Computed values

Within r2SCAN+rVV10, rhombohedral Sc3Te4 (R3m, no. 160) is found to have a ρ of 5.33 g/cm³, a decomposition energy (negative if stable) of 84 meV per atom, a crystal binding energy relative to isolated atoms of 4.61 eV/atom and a total DOS at the Fermi energy of 0.34 per eV per atom. Ba2InNbO6 (Fm-3m) was studied in r²SCAN, where its ρ equals 6.70 g/cm³, its decomposition energy (negative if stable) equals -61 meV per atom and its crystal binding energy relative to isolated atoms equals 5.90 eV/atom. tetragonal Ti4Pd (I4/mmm, no. 139) was studied in r²SCAN, where its ρ equals 5.98 g/cm³, its decomposition energy (negative if stable) equals 40 meV per atom, its crystal binding energy relative to isolated atoms equals 4.80 eV/atom and its total DOS at the Fermi energy equals 0.87 per eV per atom. Within r²SCAN, CaPbF4 (P4/mmm) is found to have a ρ of 5.84 g/cm³, a decomposition energy (negative if stable) of 21 meV per atom and a crystal binding energy relative to isolated atoms of 4.78 eV/atom.